Calculated properties

| crystal | symmetry | system | method | remark | result |
|---|---|---|---|---|---|
| Li2AuGa | F-43m | (110) surface, 6.5 Å film | PET-OMat-S (machine-learned potential) | - | surface energy 0.77 J m-2 |
| monoclinic NiP2 | C2/c | (001) surface, 12.1 Å film | SevenNet-l3i5 (machine-learned potential) | - | surface energy 0.99 J m-2 |
| B2 MgAu(110) surface | Pm-3m, #221 | 13.8 Å film | optB86b-vdW | - | average DOS within approximately ±0.2 eV of the Fermi level 0.291 states/eV per atom |
| t-zirconium dioxide(100) surface | - | 10.7 Å film | HSE06@PBE | - | VBM depth below vacuum 6.80 eV |
| ordered NaTa0.5Nb0.5O3(11-20) surface | R-3, #148 | 8.2 Å film | DFT-PBEsol | - | VBM depth below vacuum 6.52 eV |
| VHfGe | - | (001) surface slab, about 7 Å thick (on the ordered crystal's own axes) | DFT-PBE | - | E_vac − EF 3.17 eV |
| SnC | P63mc | neutral C vacancy (site 2 of 3), 36-atom cell | rVV10 | doubtful | computed widest DOS gap near the Fermi level EF 0.323 eV |
| ordered Sc0.5Al0.5N(010) surface | Pna21, #33 | 13.7 Å film | DFT (LDA) | - | conduction band minimum below the vacuum level 2.02 eV |
| ZnGeN2 (zinc germanium nitride) | P21/c, #14 | (010) face, 9.6 Å film | DFT-PBEsol | - | average nearest-neighbor distance 1.871 angstrom; height difference between the highest and lowest nuclei in the film 8.118 angstrom; minimum atomic pair distance r_min 1.763 angstrom |
| AgAu5 | - | (100) surface slab, about 14 Å thick ({111} on the underlying cubic axes), with Zn for the outermost Au | DFT-PBE | doubtful | average DOS within approximately ±0.2 eV of the Fermi level 0.368 states/eV per atom |
| Mo3NbS4Se4 | Pm, #6 | - | rev-vdW-DF2 | - | average DOS within approximately ±0.4 eV of the Fermi level 0.335 states/eV per atom |
| AgSbS3 | C2/m | - | DFT-PBEsol | - | CBM effective mass 0.15 m0 |